Simulation summary

Compound, Symmetry, System, Theory, Remark, Result
monoclinic Cu2Pd, #12, under uniaxial strain of +2.4% in the [100] direction, MEAM (force field), -, "energy relative to the unstrained cell 2.278 meV/atom; uniaxial stress, positive in tension 2.457 GPa"
chalcopyrite zinc tin arsenide, -, "(001) plane strained biaxially by +1%, remaining dimensions unchanged", optPBE-vdW, -, "energy relative to the unstrained cell 1.712 meV/atom; mean in-plane stress, positive in tension 1.087 GPa"
rhombohedral tungsten disulphide, -, (0001) plane strained biaxially by -2.4%, rev-vdW-DF2, -, "energy relative to the unstrained cell 20.46 meV/atom; mean in-plane stress, positive in tension -7.583 GPa"
rhombohedral BiOsBa2O6, #148, under uniaxial strain of -0.75% in the [1-100] direction, PBEsol, "not the ground state; doubtful: the cells may differ in a second way, such as a distortion that only some of them made, so their differences needn't come from the stated change", "energy relative to the unstrained cell 0.855 meV/atom; uniaxial stress, positive in tension 1.468 GPa"